{"compound": "TaSe2", "system": "sheet, on the lattice of TaS2", "method": "r2SCAN meta-GGA", "density of states within about 0.2 eV of the Fermi level [states/eV per atom]": 0.782}
{"compound": "AlCNb2 MAX phase", "system": "pressurized to 6 GPa", "method": "r2SCAN meta-GGA", "density of states within about 0.2 eV of the Fermi level [states/eV per atom]": 0.346}
{"compound": "Ge2Si2Ti3V", "space_group": "#6", "system": "(010)-plane biaxial strain: +2.4%", "method": "r2SCAN meta-GGA", "density of states within about 0.2 eV of the Fermi level [states/eV per atom]": 0.510, "energy relative to the unstrained cell [meV/atom]": 12.72, "mean in-plane stress, positive in tension [GPa]": 5.626}
{"compound": "zinc-blende NV", "space_group": "#216", "method": "DFT (PBE)", "remark": "not the ground state", "density of states within about 0.2 eV of the Fermi level [states/eV per atom]": 1.129, "mean Fermi velocity [10⁵ m/s]": 2.462, "spin polarisation near the Fermi level [%]": 50.38, "energy relative to the WC type structure [meV/atom]": 324.6}
{"compound": "NbSi2Zr", "space_group": "#26", "method": "DFT (PBE)", "density of states within about 0.2 eV of the Fermi level [states/eV per atom]": 0.457}
{"compound": "C4RuSc3", "space_group": "#71", "method": "DFT-LDA", "density of states within about 0.2 eV of the Fermi level [states/eV per atom]": 0.334}
{"compound": "Al2CoRu", "space_group": "#123", "system": "strained +4.5% in shear between [110] and [001]", "method": "DFT (PBEsol)", "density of states within about 0.2 eV of the Fermi level [states/eV per atom]": 0.585, "mean Fermi velocity [10⁵ m/s]": 3.820, "energy relative to the unstrained cell [meV/atom]": 10.31, "shear stress [GPa]": 5.997}
{"compound": "PbGeCSe", "space_group": "P3m1", "system": "on the lattice of PbSnCSe", "method": "DFT (PBE)", "remark": "doubtful", "density of states within about 0.2 eV of the Fermi level [states/eV per atom]": 0.105}
{"compound": "FeSi", "space_group": "#191", "method": "revPBE", "density of states within about 0.2 eV of the Fermi level [states/eV per atom]": 0.692, "spin polarisation near the Fermi level [%]": -61.26, "largest spin moment on one atom [μB]": 1.261}
{"compound": "GePt6Si2", "space_group": "#189", "system": "(0001)-plane biaxial strain: +1%", "method": "DFT (PBE)", "density of states within about 0.2 eV of the Fermi level [states/eV per atom]": 0.213, "mean in-plane stress, positive in tension [GPa]": 1.123}
{"compound": "CNTaTi", "space_group": "#123", "system": "strained +5.4% in shear between [001] and [100]", "method": "r2SCAN meta-GGA", "density of states within about 0.2 eV of the Fermi level [states/eV per atom]": 0.333, "mean Fermi velocity [10⁵ m/s]": 8.250, "energy relative to the unstrained cell [meV/atom]": 16.36, "shear stress [GPa]": 9.477}
{"compound": "MoSe4Sn", "space_group": "#10", "system": "at the lattice parameters of SnMoS4", "method": "r2SCAN+rVV10", "density of states within about 0.2 eV of the Fermi level [states/eV per atom]": 0.516}
{"compound": "Ni2SSe", "space_group": "P-6m2", "method": "DFT (PBEsol)", "density of states within about 0.2 eV of the Fermi level [states/eV per atom]": 0.622, "mean Fermi velocity [10⁵ m/s]": 3.846}
{"compound": "N4Nb2TaTi", "space_group": "#123", "method": "DFT (PBEsol)", "density of states within about 0.2 eV of the Fermi level [states/eV per atom]": 0.448}
{"compound": "CuTi", "space_group": "#38", "system": "[100] axis strained uniaxially by -2%", "method": "r2SCAN meta-GGA", "density of states within about 0.2 eV of the Fermi level [states/eV per atom]": 0.952, "energy relative to the unstrained cell [meV/atom]": 2.221, "uniaxial stress, positive in tension [GPa]": -2.311}
{"compound": "PdSi2Ti", "space_group": "#26", "method": "LDA (VWN)", "density of states within about 0.2 eV of the Fermi level [states/eV per atom]": 0.440}